## H-terminated Si(100)-(2×1) (one H per dimer atom), surface Si atom (bonded to 3 Si, and to Ru of the adsorbate; 1.4 Å below the adsorbate-free surface's top heavy atom) beside reacted RuO4 (split into O2Ru (on Si) and 2 × O (on Si)), coverage 0.85 per nm²
r2SCAN ΔSCF on r2SCAN+rVV10 geometries results
remark: its lab check passed, but had no case like this; other products may be lower
Si 2p3/2 core-level binding energy (CLBE, from the surface's pre-adsorption vacuum level, aligned to one measured peak): 103.40 eV
Si 2p3/2 chemical shift referenced to the substrate's own Si 2p3/2 line: -0.45 eV
initial-state term of ΔEB(Si 2p3/2) relative to the substrate line: -0.51 eV
relaxation contribution to the Si 2p3/2 chemical shift with respect to the substrate peak: 0.06 eV